First-principles data

With r2SCAN+rVV10, we obtain for a cell of 16 MgO formula units in the NaCl structure with 4 Be substituting for Mg (one quasi-random cell, (001) film at +2% biaxial strain, space group P1, pseudocubic axes a ≤ b) (remark: this method missed its lab check; r2SCAN+rVV10 missed a lab check of how strain shifts anatase's soft mode) a soft-mode frequency along c of 509 cm-1 and a soft-mode share of the ionic permittivity along c of 0.07.
Calculations on Si–Ge bond cleavage in Si(GeH₃)(OH)₂-GeH₃ (a cluster model of SiGe) by HF₂⁻ in aqueous solution (6 further explicit waters, etchant at 1 mol/L, associative path) with PBE0-D3(BJ)/SMD//B3LYP-D4 (remark: this method missed its lab check; ωB97M-V's barriers for Ge and SiGe are far above those from measured etch rates) yield a Gibbs energy barrier at 25 °C (largest rise from the reactants or any minimum reached first) of 49.7 kJ/mol and a log10 of the Eyring rate per bond in s⁻¹ (25 °C, 1 mol/L of etchant) of 4.1.
With PBEsol, we obtain for the m-ZrO₂(1̄11)-supported W_2 cluster (bare support) (lowest form found, unreacted with the surface) (remark: the same calculation in r2SCAN+rVV10 missed its lab check; rests on an intact structure that is metastable against reacting with the surface) a binding energy per atom against isolated adatoms (positive if bound) of 1.46 eV, an energy to detach one atom as an isolated adatom of 2.93 eV, an energy per atom relative to the bulk metal of 4.29 eV and a binding energy per atom against free atoms (positive if bound) of 4.86 eV.
With transition-state theory on rev-vdW-DF2 on r2SCAN+rVV10 geometries, we obtain for one Ne atom in amorphous Ta2O5 (remark: not checked against measurements; a learned potential made the glass; uncertain by an order of magnitude or more; a real film may be far more permeable; in some cells the top is approximate, as no saddle converged, or the barrier is only a lower bound for its path) a log10 of the permeability in mol/(m s Pa) (dilute gas, 25 °C, median over 5 cells) of -41.2, a log10 of the permeability in mol/(m s Pa) (dilute gas, 200 °C, median over 5 cells) of -31.1 and a log10 of the permeability in mol/(m s Pa) (dilute gas, 400 °C, median over 5 cells) of -26.0.
With HSE06 ΔSCF, we obtain for an O atom (bonded to 1 H at 0.98 Å and 1 Si at 1.64 Å with an angle of 112°; bonded to the added H; 1.5 Å into the amorphous SiO2 from the interface) at an O vacancy with added H (charge -1; 0.8 Å into the amorphous SiO2 from the interface) in a stack of SiO₂/4H-SiC(112̄0) (remark: atoms' shifts narrowly missed their lab check; one small model of the interface; its carriers may lie in a trap of the stack's own; the passivant doesn't stay bonded at the defect) a core-level O 1s binding-energy shift (relative to the same atom without the defect) of -1.40 eV.
Calculations on the reaction Sc(MeCp)3(g) + 3 [Al(CH3)2Cl]2(g) → Al3Sc(s) + 3 Al(CH3)Cl2(g) + 9/2 cyclo[C(CH2)CHCHCHCH](g) + 21/2 H2(g) with CCSD(T) with measured sublimation enthalpies and rev-vdW-DF2's formation energy of the solid yield a reaction enthalpy at 298 K of 15.05 eV.
Calculations on a C–La defect pair (C_O–La_Hf) in m-HfO₂ (charge -2, spin 1/2, on the O site with 4 Hf at a mean 2.20 Å, about C1 symmetry, nucleus: O with 3 Hf at 2.03 to 2.10 Å, 2.84 Å from the atom with the most spin) with r2SCAN on HSE06 geometries yield a quadrupole coupling eQVzz/h of ¹⁷O of -0.60 MHz and a net spin on the atom (in its Voronoi cell) of 0.015 electrons.
With transition-state theory on PBEsol with r2SCAN+rVV10's prefactor, we obtain for a single Rh adatom on monolayer h-BN (remark: the same calculation in r2SCAN+rVV10 missed its lab check on barriers; only a scale, as the barrier is under 3 kT) a rate per path of hopping in the easiest direction (100 °C) of 1e+11 s⁻¹, a rate per path of hopping in the easiest direction (250 °C) of 2.1e+11 s⁻¹ and a rate per path of hopping in the easiest direction (400 °C) of 3.1e+11 s⁻¹.
Calculations on a surface In atom (bonded to 3 As, and to Cl of the adsorbate; 0.5 Å below the adsorbate-free surface's top heavy atom) beside intact adsorbed MoO2Cl2 on clean In₀.₅Ga₀.₅As(110) (coverage 0.69 per nm²) with PBEsol ΔSCF on r2SCAN+rVV10 geometries (remark: its lab check passed, but had no case like this; the alloy is an ordered stand-in; its calibration, in a metal, may not carry over) yield a core-level In 3d5/2 binding energy (from the vacuum level of the adsorbate-free surface, calibrated to one measured line) of 449.07 eV.
With RPBE, we obtain for Pt at the Cu(111)/TaN(0001) coincidence interface with Ta-terminated WC-type TaN (one solute atom per 0.66 nm², matched at 4:3 surface cells, rotated by 30°, TaN strained by -0.6% and -0.6%) (remark: not checked against measurements; an idealized interface, with no sites tried inside the TaN) a segregation energy from a substitutional site in bulk Cu (negative if bound) (most stable site) of -0.43 eV.
With LAK on r2SCAN geometries, we obtain for a Zn atom (bonded to 4 O; 3.54 Å from the defect) at interstitial H (charge -1; as H on metal; nearest metals Zn at 1.6 Å, Zn at 1.8 Å, Ga at 3.2 Å, Ga at 3.4 Å and Zn at 3.5 Å) in amorphous Ga-Zn oxide (Ga:Zn = 1:2) (remark: such values missed their lab check; a learned potential made the glass; usually not the lowest form at this charge; includes a lasting rearrangement of the glass) a quadrupole coupling C_Q of ⁶⁷Zn of 21.5 MHz.
Calculations on the formation of CH₂OH* and H* from CH₃OH* on the Rh(111) slab with Cp preadsorbed at a surface density of 1.9 nm⁻² (1.57 nm² cell) with rev-vdW-DF2 (remark: this method missed its lab check on clean surfaces' barriers; it binds differently on the clean surface; the clean surface's cell may differ in width) yield an energy of the transition state less that on the clean surface, both relative to the gas of 0.09 eV.